compound & space group & theory & AFQMC correction to E_coh [eV atom⁻¹] \\
\hline
Cu₂GeTeS₂ & Imm2 & AFQMC on cohesion (against r2SCAN) & -0.01 \\
Rb₂NaGaF₆ & Fm3̄m & AFQMC on cohesion (against r2SCAN) & 0.01 \\
Cs₂KAsBr₆ & Fm3̄m & AFQMC on cohesion (against r2SCAN) & 0.08 \\
BaMg2(PO4)2 & R-3 & AFQMC on cohesion (against r2SCAN) & -0.04 \\
MgZnSi2P4 & I-4 & AFQMC on cohesion (against r2SCAN) & 0.05 \\
barium zincate & P3₁21 & AFQMC on cohesion (against r2SCAN+rVV10) & -0.24 \\
MgAl2S4 & I-4 & AFQMC on cohesion (against r2SCAN+rVV10) & -0.06 \\
Sr2BN2Br & R-3m & AFQMC on cohesion (against r2SCAN) & -0.06 \\
Mg₂GaSbO₆ & R3 & AFQMC on cohesion (against r2SCAN) & -0.03 \\
Ca₂Mg(BO₃)₂ & C2/m & AFQMC on cohesion (against r2SCAN) & -0.09 \\
Cu2InBS4 & I-4 & AFQMC on cohesion (against r2SCAN) & 0.02 \\
LiBeAs & P4/nmm & AFQMC on cohesion (against r2SCAN+rVV10) & -0.14 \\